{"formula": "Y2Ni2O5", "sg": "P42/m", "xc": "r2SCAN", "Voigt–Reuss–Hill shear modulus [GPa]": 72.63, "VRH Young's modulus [GPa]": 191.2, "C11 [GPa]": 276.9, "C12 [GPa]": 121.3, "C13 [GPa]": 94.26, "C33 [GPa]": 402.4}
{"formula": "Hf2Zr2GaSi", "sg": "C2", "xc": "PET-MAD-S 1.6 (machine-learned potential)", "Voigt–Reuss–Hill shear modulus [GPa]": 69.46, "VRH Young's modulus [GPa]": 170.6, "maximum zone-centre vibrational frequency of the computational cell [cm^-1]": 301.7, "alloy formation enthalpy from the I422 parent compounds Zr4GaSi and Hf4GaSi [meV per atom]": 2.963, "isotropic Poisson ratio (VRH)": 0.228, "longitudinal wave velocity of the polycrystalline aggregate [km/s]": 4.676}
{"formula": "PtPd5", "sg": "P-6m2", "xc": "PET-OMAD-S (machine-learned potential)", "Voigt–Reuss–Hill shear modulus [GPa]": 39.62, "VRH Young's modulus [GPa]": 111.8, "C11 [GPa]": 283.7, "C12 [GPa]": 208.5, "C13 [GPa]": 151.7, "C33 [GPa]": 296.2}
{"formula": "ordered Zn0.5Cd0.5WSe4", "sg": "P2", "xc": "PET-OMat-S (machine-learned potential)", "Voigt–Reuss–Hill shear modulus [GPa]": 19.09, "VRH Young's modulus [GPa]": 50.33, "maximum zone-centre vibrational frequency of the computational cell [cm^-1]": 244.4, "isotropic Poisson ratio (VRH)": 0.318, "longitudinal wave velocity of the polycrystalline aggregate [km/s]": 3.188, "v_t (polycrystal) [km/s]": 1.646}